Simulation summary

1. Li3ScO3 (lithium scandium oxide) (R-3): r2SCAN+rVV10 volume 9.5 Å³/atom